First-principles data

gaseous La(OH)⁺, doublet, cation of: hydroxolanthanum
functional: ωB97X-D3(BJ)
internuclear separation R(La–O): 2.071 angstrom

reaction Al3Sc(s) + AlI3(g) → ScI3(s) + 4 Al(s)
functional: optB88-vdW//rev-vdW-DF2
remark: this method missed its lab check, putting depositions too far uphill
electronic energy change of the reaction, ΔE: -1.82 eV
Gibbs free energy of reaction at 200 °C and 1 bar partial pressure of each gas: -0.96 eV
Gibbs free energy of reaction at 300 °C and 1 bar partial pressure of each gas: -0.79 eV
Gibbs free energy of reaction at 400 °C and 1 bar partial pressure of each gas: -0.63 eV

CH3CCHCCH3* → CH3CCHCCH2* + H* on Al/Ir-terminated IrAl(110)
functional: rev-vdW-DF2
dTS(C-H), breaking bond: 1.54 angstrom
ν‡ (magnitude of the imaginary frequency, fixed slab): 1205 cm^-1
total net Bader charge of the adsorbed species in the TS geometry: -0.70 e
ΔZPE‡ (forward): -0.18 eV

amorphous multicomponent oxide with In, Ga and Zn cations in a mole ratio of 2:1:1, Zn atom (bonded to 4 O; 3.53 Å from the defect) at an O vacancy holding one H (charge -1; as H on metal; the missing O was bonded to 2 Ga and 1 Zn; nearest metals Ga at 1.7 Å, Ga at 1.9 Å, Zn at 2.4 Å, Ga at 2.6 Å and Ga at 3.7 Å)
functional: r2SCAN
remark: such values missed their lab check; a learned potential made the glass; the structure isn't a minimum in HSE06; metals trap two of the electrons, and in HSE06 such forms are almost never as stable as charge +1
⁶⁷Zn NMR quadrupolar coupling parameter C_Q: 31.3 MHz
electric-field-gradient (EFG) asymmetry η: 0.06

bare Co(0001), reaction Ru(C6H6)(chd) → Ru(chd)* + C6H6* (Ru(C6H6)(chd) = (benzene)(1,3-cyclohexadiene)ruthenium), 0.84 nm² cell, gas at 10 Pa
functional: transition-state theory on optB88-vdW//r2SCAN+rVV10
remark: r2SCAN+rVV10 missed its lab check on sticking probabilities; a higher saddle may lie on the way; crowded by its periodic images; the adsorbed molecule has a nearly broken bond; the saddle may be that of another motion
Arrhenius activation energy of the reaction from the adsorbed state at 250 °C: 0.50 eV
log10 of the surface reaction rate constant relative to the adsorbed state, k in s⁻¹, T = 250 °C: 7.8
log10 of the forward rate per site in s⁻¹ at 250 °C, ignoring the reverse reaction: 4.2

gas-phase dissociative electron attachment e⁻ + Rh(C5Me5)(CO)2 → Rh(CO)2⁻ + C5Me5
functional: r2SCAN-D4//ωB97X-D3(BJ)
remark: not checked against measurements
thermochemical onset at 0 K: 1.40 eV

initially bare TiN(100) after replacing 5.6 N per nm² with O, reaction N(surface) + H2O(g) + 1/2 H2(g) → O(surface) + NH3(g), 0.71 nm² slab cell
functional: rev-vdW-DF2//r2SCAN+rVV10
remark: not checked against measurements
ΔEr averaged over coverage from 0 to this value: -0.43 eV
mean differential reaction energy over the coverage step from 2.8 per nm² to this coverage: -0.35 eV

one HCl molecule on free-standing nanoporous graphene (one C6 ring removed, 6 pore-edge C atoms replaced by O)
functional: transition-state theory on rev-vdW-DF2 on r2SCAN+rVV10 geometries
remark: not checked against measurements; rough, by a factor of ten or more; no tunnelling
log10 of the permeation rate per pore in s⁻¹ from the gas at 1 bar and 25 °C: -5.4
log10 of the permeation rate per pore in s⁻¹ from the gas at 1 bar and 400 °C: 0.4